Computed values

AsPSeTe2 [R3m] by PBE+D3(BJ) → D_calc 6.012 g/cm3, mean distance to the closest neighbouring atom 2.743 Å, a-axis length 3.866 Å, unit cell dimension c 28.17 Å, mean P-site bond distance (CN = 6) 2.710 Å
BIn2N3 [P3m1, no. 156] by GW (G₀W₀@PBEsol) → calculated minimum vertical band gap 0.890 eV
indium monotelluride (InTe) [P-6m2, no. 187] by PBE+D3(BJ) → lowest zone-centre optic mode frequency (negative when imaginary) 17.17 cm⁻¹
Lu2Ge2O5 [P-3m1, no. 164] by DFT (r2SCAN) → harmonic mean of the directional hole effective masses 1.597 m0
ZrPtS2Se2, two-dimensional (2D) nanosheet by DFT (r2SCAN) (remark: doubtful) → E_vac − E_CBM 5.33 eV
NbReS2Se2 [R3m, no. 160] by optB88-vdW → ΔHf -0.72 eV/atom
ordered TiSi0.625Ge0.375 [Pm, no. 6], biaxially strained by +2% in the (001) plane, cell otherwise fixed by MACE-MPA-0 (machine-learned potential) → ΔE vs. the undeformed cell 11.02 meV atom⁻¹, ⟨σ∥⟩ (tension positive) 5.455 GPa
hexagonal Ni2In by DFT (LDA) → average DOS within approximately ±0.2 eV of the Fermi level 0.687 states/eV per atom
YInO3 [R3c] by WC → harmonic mean of the directional hole effective masses 2.033 m0
Na4Zn2CS2 [P4/mmm, no. 123] by DFT (PBE) → V/N 19.0 Å^3/atom
OsAl2 [I4/mmm, no. 139] by DFT (r2SCAN) → lowest zone-centre optic mode frequency (negative when imaginary) 256.6 cm⁻¹
fcc silver by DFT (r2SCAN) → average DOS within approximately ±0.2 eV of the Fermi level 0.258 states/eV per atom, mean Fermi velocity ⟨vF⟩ 14.71 10⁵ m/s, VRH shear modulus G 29.98 GPa, Young's modulus E in the Hill approximation 82.08 GPa, elastic constant C11 125.6 GPa, elastic constant C12 93.87 GPa [experiment: shear modulus 30.3 GPa (fcc), Young's modulus 83 GPa (polycrystal, annealed, commercial purity), C11 120 GPa (fcc, single crystal, 298 K), C12 93 GPa (cubic, single crystal, 298 K, adiabatic)]